Calculated properties

Q: What does HSE06 give for tetragonal SnGe₂Si in I-42d, #122?
A: The computed Eg is 0.96 eV.

Task: estimate the r²SCAN+U result for orthorhombic Fe₂GeO₄ in Pnma, #62.
Answer: total magnetic moment per atom 0.00 Bohr magnetons per atom

Q: What does r²SCAN give for a neutral vacancy on the oxygen sublattice in orthorhombic TaIrO₄ in Cmmm, #65?
A: The change in total supercell magnetisation on introducing a vacancy is 0.00 Bohr magnetons.

Task: estimate the r²SCAN+rVV10 result for tetragonal In₂Pt₂Ba in I4/mmm, #139.
Answer: mean atomic volume 23.9 A^3/atom

Task: estimate the r²SCAN+rVV10 result for a neutral vacancy on the silver sublattice in tetragonal InHg₂AgTe₄ in I-42m, #121 (at the Ag-rich extreme).
Answer: formation energy 0.37 eV

Q: What does r²SCAN give for T2-Al₂MgC₂ in P-3m1, #164?
A: The total magnetic moment per atom is 0.00 Bohr magnetons per atom.

Task: estimate the r²SCAN+rVV10 result for orthorhombic Sn₅La₂ in Cmmm, #65.
Answer: shear modulus 33 GPa and modulus of elasticity in tension 84 GPa

Q: What does r²SCAN+rVV10 give for GdFe5Si3 in P4/mmm?
A: The shear modulus is 66 GPa and the modulus of elasticity in tension is 171 GPa.